Computed values

Ti₂NbAu₂B₄ (#12) by r²SCAN (remark: with spin-orbit coupling) → decomposition energy (negative if stable) 81 meV atom⁻¹